amorphous SiO2 with 4.1 OH/nm², dichlorobis(cyclopentadienyl)hafnium adsorbed on a full inhibitor layer of bis(dimethylamino)dimethylsilane (bound by SiMe2(NMe2)2 + H* → SiC4H12N* + C2H7N; 2.1 per nm²), less one molecule per cell,, surface cell area 1.45 nm² by r²SCAN+rVV10 (remark: one patch of a glass that a learned potential made; the reference layer relaxed to a lower form; the slab has a lower form) → nearest-neighbor distance from the molecule's H to surface O 2.32 Å, precursor Hf height relative to the top of the undisturbed layer (highest heavy atom) 0.6 Å, Q_Bader(adsorbate) 0.00 e